{"compound": "(CH3)2NNH2 adsorbed at Ru(0001) with 3.1 nm⁻² of pre-adsorbed Me-amd", "system": "1.59 nm² cell, Me-amd: N,N'-dimethylacetamidinate", "method": "r2SCAN+rVV10//rev-vdW-DF2", "remark": "the same calculation in rev-vdW-DF2 missed its lab check on clean surfaces; the clean surface's cell may differ in width", "change in adsorption energy relative to the clean surface (positive = weaker binding) [eV]": 1.45}
{"compound": "amorphous In-Ga-Zn-O (In:Ga:Zn = 1:1:2)", "system": "Ga atom (bonded to 4 O; 3.87 Å from the defect) at interstitial H (charge -1; as a hydroxyl; nearest metals Zn at 2.5 Å, Ga at 2.5 Å, Zn at 2.6 Å, Ga at 2.7 Å and Zn at 2.8 Å)", "method": "r²SCAN", "remark": "such values missed their lab check; a learned potential made the glass; metals trap two of the electrons, and in HSE06 such forms are almost never as stable as charge +1; includes a lasting rearrangement of the glass; the sign means little, as η is near 1", "⁷¹Ga QCC (C_Q) [MHz]": -8.3, "asymmetry parameter η of the electric field gradient tensor": 0.97}
{"compound": "P63mc GaN containing 2.7×10²¹ cm⁻³ of Y_Ga substitutional defects (6.25% of Ga sites)", "system": "periodic array of neutral dopants, at the undoped r2SCAN lattice, no spin-orbit coupling", "method": "LAK on r2SCAN geometries", "remark": "the same calculation in HSE06 missed its lab check", "calculated E_g(doped) − E_g(undoped), taken between host-like band edges [eV]": 0.150}
{"compound": "cassiterite (tin dioxide)", "system": "C(O) defect, net spin 0 μB at charge +4 and 1 μB at charge +3, in a metastable form at charge +3", "method": "DD-r2SCAN", "remark": "it has rearranged away from the named sites; one charge is never the lowest (negative U); the same atoms are lower as another defect; an unsure charge correction; such values missed their lab check", "E_opt (vertical), electron photoionization to the conduction band from charge +3 [eV]": 2.15, "E_em for hole capture at q = +3 (vertical, if radiative) [eV]": 1.84}
{"compound": "calcium-doped cubic rocksalt AlN (12.5% of cation sites) with a compensating nitrogen deficiency of 4.17% of the N sites", "system": "stress-free, one quasi-random Al42Ca6N46 cell", "method": "HSE06 on r2SCAN+rVV10 geometries", "remark": "this method missed its lab check", "calculated energy band gap (counting any defect levels) [eV]": 2.68}
{"compound": "OsAl", "space_group": "#221", "system": "In(Os) defect, rich limits set by the pure elements or spontaneous vacancies, ignoring other compounds", "method": "r²SCAN", "remark": "not checked against measurements", "solution energy of In under Os-rich conditions, relative to bulk In [eV]": 1.09, "solution energy of In under Al-rich conditions, relative to bulk In [eV]": 0.20}
{"compound": "α-cristobalite SiO2(101) slab bearing 4.9 single silanols (≡Si-OH) per square nanometer of surface", "system": "band of the Si-O stretch of O bonded to Hf and Si (mixed with the Hf-O stretch of O bonded to Hf and Si; one mode per cell) at the reacting site before the step O-HfCl3* + Me2NNH2 → O-HfCl2(NHNMe2)* + HCl (earlier: HfCl4 binds at O-H and loses Cl as HCl), 1.6 nm² cell", "method": "GGA-PBEsol", "d_avg of the bonds involved in the stretching mode [Å]": 1.629}
{"compound": "missing In atom near the Al2O3/InP(001) interface, In-terminated on the InP side", "system": "1.2 Å into the InP from interface 1, the upper cation-terminated (001) face of InP against Al2O3, at a site bonded to 2 O + 2 P", "method": "HISS", "remark": "one site in one model; a metastable level in HSE06; the defect moves or rebonds away from this site; includes a wider rearrangement of the stack; not converged with the cell's size; the same calculation in HSE06 missed its lab check", "defect transition level (+1/0) above E_V of InP [eV]": 1.46}